Within r²SCAN+rVV10, the reaction Ru(tmm)(CO)3 → Ru(tmm)(CO)2* + CO* (Ru(tmm)(CO)3 = tricarbonyl(trimethylenemethane)ruthenium) at a full inhibitor layer of N,N-dimethylaniline (bound by PhNMe2 → C8H10N* + ½ H2; 1.9 per nm²), less one molecule per cell, on clean ruthenium (0001) surface (supercell area of 1.57 nm²) is found to have a Bader charge of the reacting C atom at the transition state of 0.73 e.